DFT results

Formula & Symmetry & Case & Functional & E$_{vac}$ − E$_{F}$ [eV] \\
\hline
Si$_{3}$CGe$_{2}$ (100) surface & Imm2 & 5.4 Å slab & DFT (PBEsol) & 4.98 \\
D019 Co$_{3}$Nb (0001) surface & - & 6.2 Å slab & DFT (PBE) & 4.93 \\
TaTiCN (11$\bar{2}$0) surface & R3m & 4.6 Å slab & DFT (r2SCAN) & 3.83 \\
OsSbSe (010) surface & P2$_{1}$/c & 9.5 Å slab & DFT (PBEsol) & 4.68 \\